Vanadium substituting for aluminum in monoclinic ScAl7N8 in Cm, #8 (an ordered alloy, on the 2a site with 4 N neighbours at a mean 1.91 Å) was studied in HSE06, where its d_min(V–N), q = +2 equals 1.78 Å, its distance of the V atom from the lattice site, charge +2 equals 0.01 Å, its d_min(V–N), q = +1 equals 1.85 Å, its distance of the V atom from the lattice site, charge +1 equals 0.06 Å, its d_min(V–N), q = 0 equals 1.93 Å and its distance of the V atom from the lattice site, charge 0 equals 0.10 Å.